Computed values

## HgCd2O3 (space group C2/m), temperature: 300
DFT-r2SCAN results
lattice thermal conductivity κ$_L$ in the c direction at 300 K from the phonon BTE with the r2SCAN functional: 6.04 W/(m·K)

## TbCu2Al3 (space group P6/mmm)
DFT-r2SCAN results
calculated density: 6.18 g/cc
energy relative to competing phases: -16 meV per atom
D(E$_F$): 0.25 per eV per atom

## cubic AlF$_6$K$_2$Li (space group #225)
DFT-r2SCAN results
magnetization M: 0.00 μB/atom

## CdGa$_4$Sb$_4$Se (space group #44)
r2SCAN+rVV10 results
magnetization M: 0.00 μB/atom

## O$_5$Ti$_4$ (space group #87)
r2SCAN+rVV10 results
calculated density: 5.04 g/cc
energy relative to competing phases: 64 meV per atom
cohesion energy: 6.77 eV/atom
D(E$_F$): 0.38 per eV per atom

## Cu$_4$InY (space group #216), (110) face
DFT-r2SCAN results
surface energy σ: 1.56 J/m2

## Sc8RuAg2 (space group C2/m), (11-1) surface
DFT-r2SCAN results
surface energy σ: 1.37 J/m2

## CaFeO4 (space group P2/c)
DFT-r2SCAN results
magnetization M: 0.00 μB/atom